DFT results

formula  system  functional  remark  result
outward diffusion of N at the Si-terminated C49-TiSi2(021) surface  axes a < c < b, the most weakly bound atom of an adsorbed layer of 4.9 N atoms/nm² (4 per cell), with the others left on the surface, from its most stable site up to 2.37 Å deep to that on the surface  RPBE + harmonic transition-state theory on rescaled rev-vdW-DF2 geometries and vibrations  not checked against measurements; the real surface would probably be partly covered by its own adatoms  log₁₀(k/s⁻¹) at 200 °C 6.2; log₁₀(k/s⁻¹) at 300 °C 7.4; log₁₀(k/s⁻¹) at 400 °C 8.2
O out-diffusion at Si-terminated PtSi(011)  axes b < a < c, 1.3 O atoms/nm², from its most stable site 2.37 to 4.73 Å deep to that up to 2.37 Å deep  RPBE + harmonic transition-state theory on rescaled rev-vdW-DF2 geometries and vibrations  not checked against measurements  log₁₀(k/s⁻¹) at 200 °C 4.9; log₁₀(k/s⁻¹) at 300 °C 6.3; log₁₀(k/s⁻¹) at 400 °C 7.3
InGaZnO4 glass  reaction Zn-O + H2 → Zn-H + H-O of one molecule with one Zn-O bond, at one 2.05 Å bond picked for a low transition state, with the attacked Zn bonded to 4 O, and the leaving O to 2 Ga and 2 Zn at angles of 99°, 113° and 126° to the bond  transition-state theory on r²SCAN+rVV10  not checked against measurements; a learned potential made the glass; other bonds change too; may be several orders of magnitude too high; the search is unsure in glasses with a metal; reducing the cations instead may be far more favourable; no tunnelling or back reaction  log10 of the reaction rate constant k in s⁻¹ at 25 °C, starting from the molecular precursor state beside the bond -2.9; log₁₀ k_eff (effective rate per bond in s⁻¹, equilibrium with 1 bar gas, 25 °C) -7.8
O out-diffusion at Sc-terminated ScSi(010)  axes c < a < b, 1.7 O atoms/nm², from its most stable site 2.15 to 4.3 Å deep to that up to 2.15 Å deep  BEEF-vdW + harmonic transition-state theory on rescaled rev-vdW-DF2 geometries and vibrations  not checked against measurements; run without spin, though it may be magnetic  log₁₀(k/s⁻¹) at 200 °C 1.3; log₁₀(k/s⁻¹) at 300 °C 3.3; log₁₀(k/s⁻¹) at 400 °C 4.8
S diffusion toward the bulk at the Al-terminated Al3Ti(110) surface  1.4 S atoms/nm², from its most stable site on the surface to that 2.15 to 5 Å deep  BEEF-vdW + harmonic transition-state theory on rescaled rev-vdW-DF2 geometries and vibrations  not checked against measurements; the saddle leads to a state with a displaced host atom  log₁₀(k/s⁻¹) at 200 °C -40.6; log₁₀(k/s⁻¹) at 300 °C -31.3; log₁₀(k/s⁻¹) at 400 °C -24.8
inward diffusion of N at the ferromagnetic Co(0001) surface  the most weakly bound atom of an adsorbed layer of 4.2 N atoms/nm² (2 per cell), with the others left on the surface, from its most stable site up to 2.15 Å deep to that 2.15 to 4.3 Å deep  rev-vdW-DF2 + harmonic transition-state theory  not checked against measurements  log₁₀(k/s⁻¹) at 200 °C -2.6; log₁₀(k/s⁻¹) at 300 °C 0.1; log₁₀(k/s⁻¹) at 400 °C 2.0
SiOₓ glass (x = 1.75, simulated as Si40O70)  reaction Si-Si + HBr → Si-Br + H-Si of one molecule with one Si-Si bond, at one 2.35 Å bond picked as typical, with the attacked Si bonded to 3 O and 1 Si, and the leaving Si to 3 O and 1 Si at angles of 106°, 109° and 117° to the bond  transition-state theory on r²SCAN+rVV10  not checked against measurements; the glass is a bond-switching model; other bonds change too; may be several orders of magnitude too high; no tunnelling or back reaction  log10 of the reaction rate constant k in s⁻¹ at 25 °C, starting from the molecular precursor state beside the bond -20.0; log₁₀ k_eff (effective rate per bond in s⁻¹, equilibrium with 1 bar gas, 25 °C) -25.5
gas-phase reaction Al(CH3)Cl2 → AlCl + CH3Cl  -  transition-state theory on ωB97M-V//PBE0-D3(BJ) with Lindemann falloff  this method missed its lab check on main-group rates; the program warned about an electronic state  log10 of the first-order rate constant in s⁻¹ at 300 °C under 100 Pa of N2 -26.1
near-surface diffusion of O away from the bulk in Si/Ti-terminated Ti5Si3(0001)  the most weakly bound atom of an adsorbed layer of 4.2 O atoms/nm² (2 per cell), with the others left on the surface, from its most stable site 2.15 to 4.3 Å deep to that up to 2.15 Å deep  r²SCAN+rVV10 + harmonic transition-state theory on rescaled rev-vdW-DF2 geometries and vibrations  not checked against measurements; the slab may have a lower magnetic state; run without spin, though it may be magnetic  log₁₀(k/s⁻¹) at 200 °C -21.1; log₁₀(k/s⁻¹) at 300 °C -15.1; log₁₀(k/s⁻¹) at 400 °C -11.0
outward diffusion of O at the Co/Si-terminated CoSi2(110) surface  1.2 O atoms/nm², from its most stable site up to 2.15 Å deep to that on the surface  rev-vdW-DF2 + harmonic transition-state theory  not checked against measurements; a lower route may have been missed  log₁₀(k/s⁻¹) at 200 °C 5.5; log₁₀(k/s⁻¹) at 300 °C 6.8; log₁₀(k/s⁻¹) at 400 °C 7.7
outward N diffusion at the (111) surface of ferromagnetic Ni  2.1 N atoms/nm², from its most stable site up to 2.15 Å deep to that on the surface  r²SCAN+rVV10 + harmonic transition-state theory on rescaled rev-vdW-DF2 geometries and vibrations  the same calculation in rev-vdW-DF2 missed its lab check  log₁₀(k/s⁻¹) at 200 °C 8.0; log₁₀(k/s⁻¹) at 300 °C 8.9; log₁₀(k/s⁻¹) at 400 °C 9.5
S in-diffusion at hexagonal MoSi2(10-11) with Si termination  1.4 S atoms/nm², from its most stable site on the surface to that up to 2.15 Å deep  BEEF-vdW + harmonic transition-state theory on rescaled rev-vdW-DF2 geometries and vibrations  not checked against measurements; the saddle leads to a state with a displaced host atom  log₁₀(k/s⁻¹) at 200 °C -45.5; log₁₀(k/s⁻¹) at 300 °C -35.4; log₁₀(k/s⁻¹) at 400 °C -28.2